Computed values

When a palladium-for-platinum substitution in TiNb2Pt in P42/mmc, tetragonal (substituted fraction x = 1/8) is calculated with DFT-r2SCAN, the density of states within about 0.4 eV of the Fermi level is 0.824 states/eV per atom. When Sc2Co3Al in R-3m, rhombohedral is calculated with DFT-r2SCAN (remark: doubtful: a missing or small moment may come from starting with too little spin, or none), the density of states within about 0.4 eV of the Fermi level is 1.177 states/eV per atom. We ran DFT-r2SCAN on GeSi3C in Cm, monoclinic and found that its density of states within about 0.4 eV of the Fermi level is 0.087 states/eV per atom. We ran AM05+U on NiGaSn in F-43m, cubic and found that its density of states within about 0.4 eV of the Fermi level is 0.331 states/eV per atom. We ran DFT-HSE06 on an arsenic-for-cobalt substitution in Ta2Co in I4/mcm, tetragonal (substituted fraction x = 1/8) and found that its density of states within about 0.4 eV of the Fermi level is 0.606 states/eV per atom. When a silver-for-platinum substitution in Pt2Sn3 in P63/mmc, hexagonal (Ag doping level: 25%) is calculated with DFT-HSE06, the density of states within about 0.4 eV of the Fermi level is 0.289 states/eV per atom. We ran DFT-HSE06 on Fe substituting for Pt (next to 3 Mg, 5 Pd and 4 Pt) in Mg2Pt3Pd2 in C2/m (1 in 12) and found that its density of states within about 0.4 eV of the Fermi level is 0.351 states/eV per atom, its spin polarisation near the Fermi level is -5.88 %, its net spin moment of the cell is 4.037 μB and its largest spin moment on one atom is 3.590 μB. When Pt3Pb7 in Im-3m, cubic is calculated with DFT-r2SCAN, the density of states within about 0.4 eV of the Fermi level is 0.475 states/eV per atom. When MnPt4Co5 in P4/m, tetragonal is calculated with N12, the density of states within about 0.4 eV of the Fermi level is 1.445 states/eV per atom, the spin polarisation near the Fermi level is -33.41 % and the largest spin moment on one atom is 2.990 μB. We ran DFT-r2SCAN on a platinum-for-palladium substitution in LaPdCuSn2 in Cmme, orthorhombic (substituted fraction x = 1/6) and found that its density of states within about 0.4 eV of the Fermi level is 0.412 states/eV per atom. When AgCu2 in P-3m1, trigonal is calculated with DFT-PBEsol, the density of states within about 0.4 eV of the Fermi level is 0.294 states/eV per atom. When nickel on a lattice site (14-fold site) in Ti in P6/mmm, hexagonal (substituted fraction x = 1/36) is calculated with DFT-PBEsol, the density of states within about 0.4 eV of the Fermi level is 1.170 states/eV per atom. We ran vdW-DF2 on a phosphorus-for-nitrogen substitution (site 1 of 4) in InAl2N2As in Cm, monoclinic (substituted fraction x = 1/12) and found that its density of states within about 0.4 eV of the Fermi level is 0.052 states/eV per atom. When Y2C2Se in P-1 is calculated with rev-vdW-DF2, the density of states within about 0.4 eV of the Fermi level is 0.289 states/eV per atom. When Nb2GaC in R3m, rhombohedral is calculated with DFT-r2SCAN, the density of states within about 0.4 eV of the Fermi level is 0.349 states/eV per atom. When Ta substituting for Nb in NiNbP2 in P63/mmc (1 in 8) is calculated with DFT-HSE06, the density of states within about 0.4 eV of the Fermi level is 0.305 states/eV per atom.